DFT results

| crystal | symmetry | functional | remark | ΔH<sub>mix</sub> relative to Cd<sub>2</sub>Hg<sub>3</sub>S<sub>2</sub>Te<sub>3</sub> (R3m) and Zn<sub>2</sub>Hg<sub>3</sub>S<sub>2</sub>Te<sub>3</sub> (R3m) [meV atom⁻¹] |
|---|---|---|---|---|
| monoclinic Zn<sub>3</sub>CdHg<sub>6</sub>S<sub>4</sub>Te<sub>6</sub> | Pm | SG4 | doubtful: the cell and its end members may not have kept one structure | 10.34 |